harmonic transition-state theory on optB88-vdW//rev-vdW-DF2 run on loss of one O atom from adsorbed MoO₂I₂ to the Mo(321) surface, leaving MoOI₂* and O*, at a silicon precoverage of 5.4 atoms per nm², 1.11 nm² surface supercell (remark: the same calculation in rev-vdW-DF2 missed its lab check on clean surfaces' barriers; may be too fast, as any rise to the separated fragments isn't counted) finished: log10 γ at 300 °C, γ = reaction probability per gas-surface collision = 0.0
harmonic transition-state theory on RPBE//rev-vdW-DF2 run on reaction Ru(CH2CHCHCH2)(PhEt)* → Ru(CH2CHCCH2)(PhEt)* + H* on Ru(10-15) precovered with 5.9 CO per nm², 1.69 nm² cell, PhEt: ethylbenzene (remark: any barrier to entering the layer is left out; may be too fast, as any rise to the separated fragments isn't counted) finished: log10 of the reactive uptake coefficient at 300 °C, excluding site blocking by the layer = -11.8